Calculated properties

Calculations on a freestanding sheet of bismuth(III) bromide (C2/m, no. 12) (2 ML) with r2SCAN+D3(BJ) yield an ionisation energy of 7.4 eV. With PBEsol, we obtain for the (100) surface of NiB (Cmcm) (4.3 Å film) a vacuum work function of 4.9 eV. Calculations on a (110)-oriented surface of aluminium antimonide (F-43m, no. 216) (d_slab = 19.8 Å) with PET-MAD-S 1.6+D3(BJ) (machine-learned potential) yield a γ_surf of 0.8 J/m². Calculations on CoWP (cobalt tungsten phosphide) (Pnma, no. 62) with PBE yield a calculated VBM–CBM gap of 0.0 eV. Calculations on substitutional Co on the Ru site (site 3 of 3) in Mo-Ru compound MoRu₅ (P-6m2, no. 187) (x_Co = 20%) with LDA (remark: doubtful) yield a largest single-site spin moment (m_max) of 1.139 μ_B. With PBEsol, we obtain for the (110) surface of LiRuIn2 (Fm-3m) (11.4 Å film) a density of states N(E) averaged over approximately E_F ± 0.2 eV of 0.557 states/eV per atom. Calculations on a (10-11)-oriented surface of R8 elemental silicon (15.1-Å-thick slab passivated with hydrogen) with LAK yield an EA of 3.7 eV. Calculations on YSc2Al3N6 (P2/m) with PBE yield a cell volume per atom of 11 Å^3/atom. Calculations on Y₃LuO₆ (yttrium lutetium oxide) (Cm, no. 8) with MACE-MPA-0 (machine-learned potential) yield a transverse acoustic velocity v_T in polycrystalline form of 2.542 km/s and a Debye temperature from elastic constants of 357.6 K. With PBEsol, we obtain for a sheet of Hf4Se3S5 (remark: doubtful: the cell and its end members may not have kept one structure) a ΔE_mix vs. isostructural 2D HfSe₂ and 2D HfS₂ of 0.673 meV atom⁻¹. Calculations on ordered Zn₀.₇₅Cd₀.₂₅S (P-43m, no. 215) with MACE-MPA-0 (machine-learned potential) yield a cell volume per atom of 22 Å^3/atom. With PBEsol, we obtain for a (11-20)-oriented surface of L11 CuNi (R-3m, no. 166) (d_slab = 7.4 Å) a density of states N(E) averaged over approximately E_F ± 0.2 eV of 1.207 states/eV per atom. Calculations on the (010) surface of Ni2GeSi (Pmc21) (16.8 Å film) with PBE yield a calculated VBM–CBM gap of 0.0 eV. With PBE, we obtain for a (100)-oriented surface of Zn₂CdO₃ (zinc cadmium oxide) (Cmc2₁, no. 36) (d_slab = 10.2 Å) a γ_surf of 0.8 J/m². With PBEsol, we obtain for HfVTi₂Si₈ (hafnium vanadium titanium silicide) (Cm, no. 8) a density of states N(E) averaged over approximately E_F ± 0.4 eV of 0.389 states/eV per atom and a ΔE_mix vs. C2/m HfTiSi₄ and C2/m VTiSi₄ of 9.425 meV atom⁻¹. With HSE06@PBE, we obtain for a (11-20)-oriented surface of Ca-Mg-Bi compound CaMg₂Bi₂ (P-3m1, no. 164) (d_slab = 4.7 Å) a calculated E_g (direct) of 1.690 eV.